DFT results

| crystal | space group | case | functional | remark | result |
|---|---|---|---|---|---|
| amorphous Al2O3 film on amorphous SiO2 | - | Al atom (bonded to 5 O at 1.81 to 2.01 Å; 4.0 Å from the defect's centre; at the interface) at an O vacancy with added 2 H (charge +4; 1.4 Å into the amorphous Al2O3 from the interface) in a stack | HSE06 ΔSCF | atoms' shifts narrowly missed their lab check; one small model of the interface; includes a wider rearrangement of the stack; an unsure alignment; the passivant doesn't stay bonded at the defect; the frozen core made Al's shifts 12% off in test molecules | EB(Al 2p, with defect) − EB(Al 2p, same atom without defect) 3.24 eV |
| sapphire (alumina) | - | O vacancy defect paired with a Hf dopant on an Al site, charge -3, atom: Al with 3 O at 1.93 to 2.35 Å and 1 Hf at 2.51 Å, 1.3 Å from the defect | PBEsol ΔSCF on r2SCAN geometries | such values missed their lab check, which had only other elements | Al 2p XPS chemical shift relative to the defect-free host -3.60 eV |
| rhombohedral perovskite lanthanum aluminate | - | interstitial H atom paired with a Mg dopant on an Al site, charge -2, atom: Al with 6 O at 1.83 to 1.93 Å, 2.8 Å from the defect | r2SCAN ΔSCF | such values missed their lab check, which had only other elements | Al 2p XPS chemical shift relative to the defect-free host -0.37 eV; initial-state Al 2p binding-energy shift with respect to the pristine crystal -0.35 eV; final-state relaxation contribution to the Al 2p BE shift from the perfect-lattice value -0.02 eV |
| amorphous Al2O3 on amorphous InGaZn4O7 | - | Al atom (bonded to 4 O at 1.68 to 1.77 Å; 3.4 Å from the defect's centre; 1.5 Å into the amorphous Al2O3 from the interface) at In on Al's site (charge 0; 0.9 Å into the amorphous Al2O3 from the interface) in a stack | PBEsol ΔSCF on HSE06 geometries | atoms' shifts narrowly missed their lab check; one small model of the interface; the frozen core made Al's shifts 12% off in test molecules | Al 2p core-electron binding energy shift (ΔCEBE), zeroed at the interior average of the amorphous Al2O3 film without the defect -1.22 eV; initial-state (IS) core-level shift ΔEIS of Al 2p, with the mean binding energy inside the defect-free amorphous Al2O3 taken as zero -1.14 eV; core-hole screening part of the aluminum 2p XPS peak shift from the mean position inside the defect-free amorphous Al2O3 layer -0.08 eV |
| ordered Hf0.5Zr0.5O2 | #7 | Y dopant on a Hf site paired with an Al dopant on a Zr site, polar orthorhombic phase, Hf and Zr in alternate (001) planes, charge 0, atom: Al with 6 O at 1.84 to 2.08 Å, part of the defect | PBEsol ΔSCF on r2SCAN geometries | such values missed their lab check, which had only other elements | ΔEB(Al 2p) relative to Al_Hf (q = -1) 0.14 eV |
| amorphous HfO2 film on amorphous Al2O3 | - | Al atom (bonded to 5 O at 1.71 to 2.08 Å; 3.2 Å from the defect's centre; 0.8 Å into the amorphous Al2O3 from the interface) at an O vacancy (charge +2; 0.1 Å into the amorphous Al2O3 from the interface) in a stack | HSE06 ΔSCF | atoms' shifts narrowly missed their lab check; one small model of the interface; includes a wider rearrangement of the stack; atoms move off their sites; a lower structure may be missing; the frozen core made Al's shifts 12% off in test molecules | EB(Al 2p, with defect) − EB(Al 2p, same atom without defect) 0.29 eV |
| Al2O3/Al0.25Ga0.75N(0001) | - | Al atom (bonded to 3 O at 1.79 to 2.00 Å and 1 N at 1.89 Å; 2.2 Å from the defect's centre; 1.1 Å into the amorphous Al2O3 from the interface at the N face (000-1) of Al0.25Ga0.75N) at an O vacancy (charge +2; 1.7 Å into the amorphous Al2O3 from the interface at the N face (000-1) of Al0.25Ga0.75N) in a stack | HSE06 ΔSCF | atoms' shifts narrowly missed their lab check; one small model of the interface; the glass has partly ordered; includes a wider rearrangement of the stack; the frozen core made Al's shifts 12% off in test molecules; includes this model's interface dipole | Al 2p core-level shift (CLS) from the mean binding energy inside the Al0.25Ga0.75N in the absence of the defect 2.95 eV |
| wurtzite aluminum nitride | - | Sc dopant on an Al site paired with a S dopant on a N site, charge +1, atom: Al with 3 N at 1.85 to 1.86 Å and 1 S at 2.20 Å, 2.2 Å from the defect | PBEsol ΔSCF on r2SCAN geometries | such values missed their lab check, which had only other elements | Al 2p XPS chemical shift relative to the defect-free host 0.60 eV |